{"compound": "T2-V5SiB2", "system": "(103) surface", "method": "DFT (r2SCAN)", "surface energy γ [J m-2]": 3.39}
{"compound": "PdTeCl2", "space_group": "P-1, No. 2", "system": "(001) surface", "method": "r2SCAN+rVV10", "surface energy γ [J m-2]": 0.16}